Calculated properties

Calculations on a Hf atom occupying a vanadium lattice site (Hf_V) in cryolite-type Na3VF6 (1-in-4 replacement) with r2SCAN meta-GGA yield a net spin magnetisation per cell of 7 Bohr magnetons and a largest local magnetic moment (spin contribution) of 1.929 Bohr magnetons.
Calculations on a Sb atom occupying a S lattice site (Sb_S) in Fr2MgS2 (space group Ibam) (1-in-12 replacement) with HSE06 hybrid DFT yield an energy of substitution of 3.06 eV.
Calculations on a LaAu2(110) slab (space group Imma) (5.9 Å thick film) with r2SCAN meta-GGA yield a ⟨dNN⟩ of 2.866 angstrom, a z_max − z_min of the slab's atomic positions of 5.174 angstrom and a smallest interatomic separation of 2.784 angstrom.
With DFT (PBEsol), we obtain for a (11-20)-oriented slab of In2CoNiSb2 (~9 Å thick ({110} of the parent cubic lattice), outermost Co replaced by Ag) an average DOS within approximately ±0.2 eV of the Fermi level of 0.362 states/eV per atom.